DFT results

compound & space group & system & functional & remark & result \\
\hline
zinc-blende InP & F-43m & interstitial In, net spin 0 μB at charge +3 and 1 μB at charge +2 & DD-r²SCAN & - & transition level above valence band (+3/+2) 0.64 eV; transition level below conduction band (+3/+2) 0.84 eV \\
the reaction MoO2Br2* → MoOBr2* + O* on Mo(321) precovered with 10.8 O per nm² & - & 1.11 nm² cell & harmonic transition-state theory on optB88-vdW//rev-vdW-DF2 & the same calculation in rev-vdW-DF2 missed its lab check on clean surfaces' barriers; the barrier may be too high, as the path starts above the reactants' lowest state; the saddle has no imaginary mode on a rigid slab; the surface itself rearranges; the layer rearranges into a higher form than its reference, and a lower one may exist; may be too fast, as any rise to the separated fragments isn't counted & log10 of the reaction probability per collision from the gas (300 °C, if the layer doesn't block it) 0.0 \\
α-Al2O3 & R-3c & Cl-Ge pair (ClO–GeAl), charge +1, spin 1/2, about C1 symmetry, nucleus: O with 3 Al at 1.83 to 1.97 Å and 1 Ge at 2.01 Å, 2.01 Å from the atom with the most spin & DD-PBE0 on HSE06 geometries & this charge is never the stable one & isotropic ¹⁷O hyperfine coupling a -135 MHz; axial ¹⁷O hyperfine coupling b (A∥ = a + 2b) -22.3 MHz; quadrupole coupling eQVzz/h of ¹⁷O 2.51 MHz; net spin on the atom (in its Voronoi cell) 0.132 electrons \\
BN & F-43m & lattice N atom given an initial recoil energy, PKA bonded to 4 B, 184-atom supercell, T = 0 K, recoil about 3° off [111] and 68° from the direction to a bonded neighbor, impact parameter 0.2 Å with the B atom 4.7 Å ahead & r²SCAN molecular dynamics & not checked against measurements & threshold displacement energy (for any lasting damage) 31.1 eV; threshold displacement energy (for a Frenkel pair, not necessarily of the struck atom) 31.1 eV \\
O-covered Rh(111) at a coverage of 5.4 O atoms/nm², starting from the clean surface & - & reaction H2O(g) → O(surface) + H2(g), in-plane supercell area: 0.75 nm2 & rev-vdW-DF2//r²SCAN+rVV10 & r2SCAN+rVV10 missed its lab check; r2SCAN+rVV10's magnetism here may be an artefact & mean reaction energy (from zero up to this coverage) 0.35 eV \\
reactant-side complex in the gas-phase protolytic ligand exchange TiCl4 + CH3C(O)OH → Ti(CH3C(O)O)Cl3 + HCl & - & S = 0 & ωB97M-V//ωB97X-D3(BJ) & not checked against measurements & enthalpy at 298 K relative to the separated reactants -47.0 kJ/mol \\
aminated monoclinic HfO2(001) (bridging NH2: 3.8 nm⁻², bridging OH: 3.8 nm⁻²) & - & surface Hf atom (bonded to 5 O and N, and to O of the adsorbate; 1.2 Å below the adsorbate-free surface's top heavy atom) beside intact adsorbed CO2, θ = 0.95 nm⁻² & PBEsol ΔSCF on r²SCAN+rVV10 geometries & its lab check passed, but had no case like this; the surface is metastable, as it has a lower form; its calibration, in a metal, may not carry over; at best metastable, as a reacted form is lower; less sure for a transition metal in a compound & core-level Hf 4f7/2 binding energy (from the vacuum level of the adsorbate-free surface, calibrated to one measured line) 20.46 eV \\
Cu(acac)2 adsorbed on Al-terminated θ-CuAl2(001) precovered with 1.6 acac per nm² & - & 1.83 nm² cell, acac: acetylacetonate & rev-vdW-DF2 & this method missed its lab check on clean surfaces; the surface itself rearranges; the layer rearranges into a higher form than its reference, and a lower one may exist; an adsorbed state may be short-lived; it may split as it lands; the clean surface was searched harder than the layer & change in adsorption energy from the clean surface (positive if weaker) 0.52 eV \\
OH-functionalized Si(100)-(2×1) with one OH/H pair on each dimer, identically oriented throughout the row & - & reaction O-H* + O-SiH2(NEt2)* → (O)2SiH2* + HNEt2 (later ligand exchange; following O-H* + SiH2(NEt2)2 → O-SiH2(NEt2)* + HNEt2; the grafted Si is bonded to one O of the surface), computational cell spanning 1.18 nm^2 & rev-vdW-DF2//r²SCAN+rVV10 & r2SCAN+rVV10 missed its lab check on barriers; may be largely strain & activation barrier 0.75 eV; reverse barrier (from the adsorbed products) 0.86 eV \\
low quartz (SiO2) & - & Hf-N pair (HfSi–NO), charge +2, spin 1/2, about C1 symmetry, nucleus: O with 2 Si at 1.58 to 1.64 Å, 2.76 Å from the atom with the most spin & hybrid DFT (HSE06) & - & principal ¹⁷O hyperfine value (smallest in size) -0.46 MHz; principal ¹⁷O hyperfine value (middle in size) -0.53 MHz; principal ¹⁷O hyperfine value (largest in size) -12.3 MHz; core-polarization part of the isotropic ¹⁷O hyperfine coupling 2.98 MHz \\
β-Ga2O3 & - & Ir substituting for Ga (IrGa), Ga site in a shell of 6 O, mean radius 2.00 Å, charge states +2 and +1 with net moments of 2 μB and 1 μB respectively & HISS & such values missed their lab check & emission width at 0 K (electron capture at charge +2) 0.53 eV \\
S-decorated regular C-C bond near the interface of SiO2 on polar 4H-SiC faces, model 4 & - & distance from interface 1 1.1 Å, within 4H-SiC, (0001) Si-face in contact with SiO2 & hybrid DFT (HSE06) & one site in one model; the defect moves or rebonds away from this site & net spin moment (charge state +1) 1 μB; length of the S atom's shortest bond, to C (charge state +1) 1.715 Å; intrinsic atomic orbital (IAO) charge of the S atom (charge state +1) 0.70 e; largest Hirshfeld spin of one atom, on S (charge state +1) 0.48 μB \\